According to r2SCAN ΔSCF on r2SCAN+rVV10 geometries, an N atom (in C2H6N; bonded to 2 C, and to Hf of the surface; N-C 1.45 to 1.46 Å, N-surface Hf 2.14 Å) of the adsorbed product of the step Hf(NMe2)3* → Hf(NMe2)2* + NMe2* (earlier: Hf(NMe2)4 dissociates at its bond to NMe2) on bare monoclinic HfO2(-111) (coverage 0.76 per nm²) (remark: not checked against measurements; the product may have lower forms) has a N 1s binding energy shift relative to N bonded to 2 C and one Hf in gas-phase TDMAH of -0.82 eV, a ΔBE_initial(N 1s) relative to N bound to 2 C and Hf in gas-phase TDMAHf of 0.26 eV and a N 1s BE shift, final-state part (ref. N bonded to 2 C and Hf in TDMAH gas) of -1.08 eV.